(111) surface of TiN with a full oxygen overlayer where the next nitrogen layer would lie and hydrogen on every third oxygen atom, C atom (in C12H35HfN4; bonded to 3 H and N; one of 4 alike) of reacted Hf(NEtMe)4 (turned into C12H35HfN4 (with H3 from the slab, on O)), adsorbed at a surface density of 0.62 × 10¹⁴ per cm² by r2SCAN ΔSCF on r2SCAN+rVV10 geometries (remark: not checked against measurements; an idealized termination; other products may be lower) -> initial-state part of the C 1s shift (relative to C bonded to 3 H and N in gaseous Hf(NEtMe)4, a mean over 4 such atoms, after adding the adsorbate-free surface's work function) 1.25 eV